First-principles data

r2SCAN+D3(BJ) run on beta-GaS (space group P63/mmc), sheet, 4 layers finished: electron affinity = 3.9 eV
HSE06 hybrid DFT run on ScIn2N3 (space group Cmc21), (100) surface, 16.0 Å film finished: electron affinity = 3.9 eV
DFT (PBE) run on rutile-type ZrO₂(001) surface, 8.1 Å slab finished: electron affinity = 2.0 eV [lab value: ZrO2 (phase not stated): electron affinity = 2.07 eV]
HSE06@PBE run on Mg₂H₂O₃ (space group P3̄m1, no. 164), two-dimensional (2D) nanosheet, 1-layer-thick film finished: electron affinity = 0.9 eV
HSE06@PBE run on LaYO3 (space group P3m1), (11-20) surface, 3.8 Å film finished: electron affinity = 1.3 eV
DFT (PBEsol) run on α-cristobalite GeO₂(100) surface, 7.5 Å slab finished: electron affinity = 4.9 eV
r2SCAN+D3(BJ) run on Ga₃Te₂Se (space group Cm, no. 8), two-dimensional (2D) nanosheet, 1-layer-thick film (remark: doubtful) finished: electron affinity = 3.4 eV
PBE+D3(BJ) run on CdGeI₄ (space group Pm, no. 6), two-dimensional (2D) nanosheet, 1-layer-thick film finished: electron affinity = 3.9 eV